At the EAM (force field) level, γ-titanium aluminide (space group P4/mmm, #123) shows a lowest zone-center optical phonon frequency (negative if imaginary) of 272.4 cm⁻¹.
According to revPBE, Ca2N (space group R-3m) (+1.5% biaxial strain in the (0001) plane) has a lowest zone-center optical phonon frequency (negative if imaginary) of 160.6 cm⁻¹.
According to vdW-DF-C09, Al2NP (space group R3m) has a lowest zone-center optical phonon frequency (negative if imaginary) of 147.2 cm⁻¹.
At the DFT-PBEsol level, InScN2 (space group R3m) shows a lowest zone-center optical phonon frequency (negative if imaginary) of 106.1 cm⁻¹, a ⟨ε∞⟩ of 7.082 and a directionally averaged long-wavelength refractive index of 2.661.